{"compound": "Mn₃Ir₄Ga", "space_group": "Pmmm, No. 47", "method": "r2SCAN", "shear modulus [GPa]": 112, "elastic modulus [GPa]": 289, "Poisson's ratio ν": 0.29, "crystallographic density D_x [g/cm3]": 15, "bulk modulus −V(∂P/∂V) [GPa]": 234, "universal anisotropy index A^U": 0.45}
{"compound": "Ca₆PdO₈", "space_group": "Fm3̄m, No. 225", "method": "r2SCAN", "shear modulus [GPa]": 69.6, "elastic modulus [GPa]": 173, "Poisson's ratio ν": 0.25, "crystallographic density D_x [g/cm3]": 3.76, "bulk modulus −V(∂P/∂V) [GPa]": 113, "universal anisotropy index A^U": 0.12}
{"compound": "AlTa₄S₈", "space_group": "P6₃/mmc, No. 194", "method": "r2SCAN", "shear modulus [GPa]": 64.7, "elastic modulus [GPa]": 158, "Poisson's ratio ν": 0.22, "crystallographic density D_x [g/cm3]": 7.20, "bulk modulus −V(∂P/∂V) [GPa]": 91.3, "universal anisotropy index A^U": 0.41}
{"compound": "CrPd₄Ag", "space_group": "Pmmm, No. 47", "method": "r2SCAN", "shear modulus [GPa]": 51.7, "elastic modulus [GPa]": 140, "Poisson's ratio ν": 0.35, "crystallographic density D_x [g/cm3]": 10.7, "bulk modulus −V(∂P/∂V) [GPa]": 155, "universal anisotropy index A^U": 1.0}
{"compound": "MgMo₂O₂(PO₄)₂", "space_group": "P1, No. 1", "method": "r²SCAN+U", "shear modulus [GPa]": 47.0, "elastic modulus [GPa]": 120, "Poisson's ratio ν": 0.28, "crystallographic density D_x [g/cm3]": 3.87, "bulk modulus −V(∂P/∂V) [GPa]": 88.0, "universal anisotropy index A^U": 1.3}
{"compound": "BaZn₁₂", "space_group": "I4/mmm, No. 139", "method": "r2SCAN", "shear modulus [GPa]": 37.7, "elastic modulus [GPa]": 95.3, "Poisson's ratio ν": 0.26, "crystallographic density D_x [g/cm3]": 7.09, "bulk modulus −V(∂P/∂V) [GPa]": 67.0, "universal anisotropy index A^U": 0.45}
{"compound": "La2NiO4", "space_group": "Cmce", "method": "r²SCAN+U", "shear modulus [GPa]": 70.4, "elastic modulus [GPa]": 181, "Poisson's ratio ν": 0.29, "crystallographic density D_x [g/cm3]": 6.96, "bulk modulus −V(∂P/∂V) [GPa]": 139, "universal anisotropy index A^U": 0.35, "experimental value": "La2NiO4 (Fmmm): density 7.02 g/cm³ (powder, 298 K, from literature cell parameters, X-ray density)"}
{"compound": "Mg₂AgAu", "space_group": "Fm3̄m, No. 225", "method": "r2SCAN", "shear modulus [GPa]": 33.8, "elastic modulus [GPa]": 89.3, "Poisson's ratio ν": 0.32, "crystallographic density D_x [g/cm3]": 8.31, "bulk modulus −V(∂P/∂V) [GPa]": 82.9, "universal anisotropy index A^U": 2.5}
{"compound": "Sc2HfGa9", "space_group": "P4/mmm", "method": "r2SCAN", "shear modulus [GPa]": 34.9, "elastic modulus [GPa]": 92.6, "Poisson's ratio ν": 0.33, "crystallographic density D_x [g/cm3]": 7.35, "bulk modulus −V(∂P/∂V) [GPa]": 89.6, "universal anisotropy index A^U": 0.30}
{"compound": "Nb₂Pd₃S₈", "space_group": "Pbam, No. 55", "method": "r2SCAN", "shear modulus [GPa]": 21.2, "elastic modulus [GPa]": 50.7, "Poisson's ratio ν": 0.19, "crystallographic density D_x [g/cm3]": 4.67, "bulk modulus −V(∂P/∂V) [GPa]": 23.3, "universal anisotropy index A^U": 2.2}
{"compound": "BaTi2As2O", "space_group": "P4/mmm", "method": "r2SCAN", "shear modulus [GPa]": 41.6, "elastic modulus [GPa]": 106, "Poisson's ratio ν": 0.28, "crystallographic density D_x [g/cm3]": 5.47, "bulk modulus −V(∂P/∂V) [GPa]": 74.7, "universal anisotropy index A^U": 0.98}
{"compound": "NaOH", "space_group": "Pbcm, No. 57", "method": "r2SCAN", "shear modulus [GPa]": 26.5, "elastic modulus [GPa]": 66.1, "Poisson's ratio ν": 0.25, "crystallographic density D_x [g/cm3]": 2.34, "bulk modulus −V(∂P/∂V) [GPa]": 43.5, "universal anisotropy index A^U": 0.92, "experimental value": "NaOH (Cmcm): density 2.03 g/cm³"}
{"compound": "ZnBeS₂", "space_group": "Pna2₁, No. 33", "method": "r2SCAN", "shear modulus [GPa]": 49.4, "elastic modulus [GPa]": 125, "Poisson's ratio ν": 0.26, "crystallographic density D_x [g/cm3]": 3.42, "bulk modulus −V(∂P/∂V) [GPa]": 87.1, "universal anisotropy index A^U": 0.18}
{"compound": "CaY₅Bi₆", "space_group": "C2/m, No. 12", "method": "r²SCAN+rVV10", "shear modulus [GPa]": 29.6, "elastic modulus [GPa]": 75.5, "Poisson's ratio ν": 0.27, "crystallographic density D_x [g/cm3]": 7.64, "bulk modulus −V(∂P/∂V) [GPa]": 55.7, "universal anisotropy index A^U": 1.8}
{"compound": "Zr2TaFe", "space_group": "P4mm", "method": "r2SCAN", "shear modulus [GPa]": 48.2, "elastic modulus [GPa]": 127, "Poisson's ratio ν": 0.32, "crystallographic density D_x [g/cm3]": 9.35, "bulk modulus −V(∂P/∂V) [GPa]": 111, "universal anisotropy index A^U": 0.68}
{"compound": "CaNi3Cu2", "space_group": "P6/mmm", "method": "r2SCAN", "shear modulus [GPa]": 62.9, "elastic modulus [GPa]": 162, "Poisson's ratio ν": 0.29, "crystallographic density D_x [g/cm3]": 6.90, "bulk modulus −V(∂P/∂V) [GPa]": 125, "universal anisotropy index A^U": 0.10}
{"compound": "Mg3Ru2ZnSn3", "space_group": "P-62m", "method": "r2SCAN", "shear modulus [GPa]": 49.4, "elastic modulus [GPa]": 127, "Poisson's ratio ν": 0.29, "crystallographic density D_x [g/cm3]": 7.21, "bulk modulus −V(∂P/∂V) [GPa]": 101, "universal anisotropy index A^U": 0.13}
{"compound": "CsUNbO6", "space_group": "P21/c", "method": "r2SCAN", "shear modulus [GPa]": 17.2, "elastic modulus [GPa]": 44.1, "Poisson's ratio ν": 0.28, "crystallographic density D_x [g/cm3]": 5.43, "bulk modulus −V(∂P/∂V) [GPa]": 25.5, "universal anisotropy index A^U": 3.6}
{"compound": "ScMnCo", "space_group": "Imma", "method": "r2SCAN", "shear modulus [GPa]": 55.8, "elastic modulus [GPa]": 142, "Poisson's ratio ν": 0.28, "crystallographic density D_x [g/cm3]": 5.85, "bulk modulus −V(∂P/∂V) [GPa]": 105, "universal anisotropy index A^U": 0.63}
{"compound": "La₃Ni₃Cu", "space_group": "Cmcm, No. 63", "method": "r2SCAN", "shear modulus [GPa]": 12.0, "elastic modulus [GPa]": 34.2, "Poisson's ratio ν": 0.42, "crystallographic density D_x [g/cm3]": 7.62, "bulk modulus −V(∂P/∂V) [GPa]": 72.9, "universal anisotropy index A^U": 1.3}
{"compound": "MoPt2-type VPt₂", "method": "r2SCAN", "shear modulus [GPa]": 119, "elastic modulus [GPa]": 306, "Poisson's ratio ν": 0.29, "crystallographic density D_x [g/cm3]": 16.8, "bulk modulus −V(∂P/∂V) [GPa]": 240, "universal anisotropy index A^U": 0.84}
{"compound": "FrLi₂P", "space_group": "Pmmn, No. 59", "method": "r²SCAN+rVV10", "shear modulus [GPa]": 13.2, "elastic modulus [GPa]": 33.1, "Poisson's ratio ν": 0.26, "crystallographic density D_x [g/cm3]": 4.38, "bulk modulus −V(∂P/∂V) [GPa]": 22.4, "universal anisotropy index A^U": 2.3}
{"compound": "HoCoSi", "space_group": "Pnma", "method": "r2SCAN", "shear modulus [GPa]": 63.5, "elastic modulus [GPa]": 158, "Poisson's ratio ν": 0.24, "crystallographic density D_x [g/cm3]": 8.53, "bulk modulus −V(∂P/∂V) [GPa]": 97.9, "universal anisotropy index A^U": 1.3}
{"compound": "La₂PdAu₃Ga₄", "space_group": "P4̄m2, No. 115", "method": "r2SCAN", "shear modulus [GPa]": 31.1, "elastic modulus [GPa]": 84.6, "Poisson's ratio ν": 0.36, "crystallographic density D_x [g/cm3]": 10.1, "bulk modulus −V(∂P/∂V) [GPa]": 103, "universal anisotropy index A^U": 0.62}